{"compound": "aqueous conversion of [Pb(CH2N5)2(H2O)3] (roughly square pyramidal, singlet, ligand bound by 2 ring N) to [Pb(CH2N5)(CH3N5)(OH)] (trigonal pyramidal, singlet, ligand bound by 2 ring N, protonated at ring N)", "system": "balanced by liquid water; ligand, in any protonation state: 5-aminotetrazolate", "method": "ωB97M-V/SMD//B3LYP-D4 with no outer waters", "remark": "not checked against measurements", "standard Gibbs energy change at 25 °C [kJ/mol]": -4.2}